Crystal, Symmetry, Case, Theory, Remark, ²⁵Mg isotropic hyperfine coupling constant [MHz], ²⁵Mg axial hyperfine parameter b (A∥ = a + 2b) [MHz]
MgO (magnesium monoxide), Fm-3m, "gallium–scandium defect pair (GaMg–ScMg), charge -1, spin 1/2, about C2v symmetry, nucleus: Mg with 6 O at 2.09 to 2.16 Å, 2.88 Å from the atom with the most spin, mean of 4 alike", r2SCAN on HSE06 geometries, the isotropic part lacks core polarization, -1.55, -0.49